| Compound | Space group | Functional | Crystal density [g cm⁻³] | Average nearest-neighbour interatomic distance [angstrom] | a [angstrom] | b [angstrom] | Cell length c [angstrom] | avg. distance from Br to its 6 NNs [angstrom] |
|---|---|---|---|---|---|---|---|---|
| Cs2K4IBr5 | Cmmm | DFT (r2SCAN) | 3.030 | 3.335 | 7.089 | 20.69 | 7.089 | 3.504 |